{"compound": "a Si dangling bond (backed by two Si and one O) with added F near the interface of HfO2/SiO2 on Si(001)", "system": "0.5 Å into the Si from interface 4, the lower (001) face of Si against SiO2", "method": "r2SCAN meta-GGA", "remark": "one site in one model; the site was built around H, so may be tight; a lower structure may be missing; not checked against measurements", "fluorine binding energy at εF = ε_VBM(Si), taking interstitial F at a depth of 6.5 Å in Si as the reference (positive when binding is favourable) [eV]": 3.11, "energy required to move the bound F to an interstitial site 6.5 Å into the Si when the Fermi level lies at mid-gap of Si [eV]": 3.49, "Eb (relative to F_i at 6.5 Å depth in Si, EF = EC of Si, positive if bound) [eV]": 3.59}